Computed values

crystal	space group	system	theory	remark	result	measured
Ba<sub>2</sub>Co<sub>2</sub>Rh<sub>2</sub>As<sub>3</sub>P	C2	at 4.5 GPa	r²SCAN	-	density of states within about 0.2 eV of the Fermi level 0.677 states/eV per atom	-
La<sub>4</sub>GeP<sub>2</sub>Se	Imma	-	PET-OMat-S (machine-learned potential)	-	bulk modulus 64 GPa	-
Sc<sub>6</sub>CuTeSe	P-62c	-	HISS+SOC	-	calculated band gap 0.0 eV	-
anatase-type ZrO<sub>2</sub>	-	-	PBEsol	-	lattice constant a 4.001 Å; lattice constant c 10.66 Å; density 4.796 g/cm³; mean distance to the nearest neighbour 2.067 Å	ZrO2 (monoclinic, P21/c): density = 5.89 g/cm³ (298 K)
BaSrZr<sub>2</sub>O<sub>6</sub>	P4mm	on the lattice of BaSrTi2O6	MS2	-	calculated band gap 3.9 eV	-
Sn<sub>2</sub>Sb<sub>2</sub>O<sub>7</sub>	C2/m	-	HLE17	-	density of states within about 0.4 eV of the Fermi level 0.183 states/eV per atom	-
Mg<sub>4</sub>Pt<sub>2</sub>GaGe	P-6m2	-	LAK	-	reflectance at 589 nm 51.71 %; refractive index at 589 nm 3.010; extinction coefficient at 589 nm 2.976; refractive index at 193 nm 1.318; extinction coefficient at 193 nm 1.784	-
Cu<sub>3</sub>Co<sub>5</sub>	Pmm2	-	MACE-MPA-0 (machine-learned potential)	-	lowest optical phonon at the zone centre (negative if imaginary) 88.01 cm⁻¹	-
ZrScFe7	Cm	-	r²SCAN	-	volume 14 Å³/atom	-
CaPAsO6	P312	on the lattice of CaSbAsO6	HSE06	-	calculated smallest direct gap 4.266 eV	-
CsIO<sub>3</sub>	R3m	-0.8% biaxial strain in the (0001) plane	PBEsol	doubtful: two programs disagree under PBEsol	hole mass (harmonic mean over directions) 0.708 m_e	-
Cu<sub>3</sub>AsSe<sub>4</sub>	Pc	-	TM	-	density of states within about 0.4 eV of the Fermi level 0.615 states/eV per atom	-
Cd<sub>3</sub>MnTe<sub>4</sub>	R3m	spins ferromagnetic	PBEsol	-	magnetic moment 0.6 μB/atom	-
C<sub>8</sub>H<sub>8</sub>I<sub>4</sub>	P2<sub>1</sub>/c	on the lattice of C8H8Br4	HSE06+D3	-	calculated band gap 3.4 eV	-
Zr<sub>2</sub>IrNi<sub>3</sub>Si<sub>4</sub>	P-4m2	+1% biaxial strain in the (001) plane, other dimensions held	r²SCAN	-	mean distance to the nearest neighbour 2.403 Å; shortest distance from Zr to its first shell of neighbours 2.961 Å; longest distance from Zr to its first shell of neighbours 3.409 Å	-
Zr<sub>4</sub>HgC<sub>2</sub>Bi	P-6m2	-	LDA	-	formation energy -0.8 eV/atom	-
Fe2NiRhGe8	Immm	-	r²SCAN	-	magnetic moment 0.1 μB/atom	-
Ir<sub>3</sub>AgCu<sub>4</sub>	Cm	+1% biaxial strain in the (001) plane	r²SCAN	-	longest distance from Cu to its first shell of neighbours 2.838 Å; strain normal to the (001) plane -1.153 %	-
FeGe<sub>4</sub>O<sub>4</sub>	Ibam	-	LDA	-	density of states within about 0.4 eV of the Fermi level 0.277 states/eV per atom	-
NiWO<sub>4</sub>	P2/c	+3% uniaxial strain along [010]	PBEsol	-	magnetic moment 0.3 μB/atom	-
HfZr<sub>2</sub>PdNi<sub>3</sub>As<sub>4</sub>	Pm	-	HSE06	doubtful: it includes the strain energy of another functional's geometry	formation energy -1.0 eV/atom	-
Zn<sub>2</sub>AlBiO<sub>6</sub>	R3	-	PBEsol	-	density 7.153 g/cm³; mean distance to the nearest neighbour 1.958 Å; lattice constant a 5.202 Å; lattice constant c 13.75 Å; mean distance from the Zn site to its 6 nearest neighbours 2.146 Å	-
Cd<sub>3</sub>Al<sub>2</sub>O<sub>6</sub>	R3m	-	MACE-MPA-0 (machine-learned potential)	-	bulk modulus 126 GPa	-
LaOs2Zn2C	P4/mmm	-	r²SCAN	-	elastic constant C33 245.2 GPa; elastic constant C44 83.53 GPa; Poisson's ratio (Hill average) 0.260; longitudinal speed of sound in a polycrystal 5.181 km/s; transverse speed of sound in a polycrystal 2.951 km/s; elastic Debye temperature 388.2 K	-
Ca<sub>3</sub>FeRuO<sub>8</sub>	R3m	-	PBEsol	-	magnetic moment 0.3 μB/atom	-
AgInSe<sub>2</sub>	P4<sub>2</sub>/m	-0.5% uniaxial strain along [100]	DD-r2SCANH	-	calculated smallest direct gap 4.326 eV	unstrained AgInSe2 (chalcopyrite, I-42d): band gap = 1.24 eV
ZnSiO<sub>3</sub>	Ibam	+2% uniaxial strain along [001]	HSE06	-	calculated smallest direct gap 5.514 eV	-
Al<sub>5</sub>As<sub>3</sub>Se<sub>3</sub>	Pmm2	at 2 GPa	mBJ	-	calculated band gap 1.9 eV	-
Ti<sub>6</sub>MoAl<sub>5</sub>	Cmmm	-	r2SCAN+rVV10+SOC	-	calculated band gap 0.0 eV	-
TiPt<sub>3</sub>Li<sub>2</sub>	Cmmm	on the lattice of TiPt3Au2	PBEsol	-	density of states within about 0.2 eV of the Fermi level 0.452 states/eV per atom	-
MnNi<sub>3</sub>	I4/mmm	-	PBEsol	-	formation energy -0.1 eV/atom	-
TaIrCu4	F-43m	-	optB88-vdW	without LO-TO splitting	highest zone-center phonon 402 cm-1	-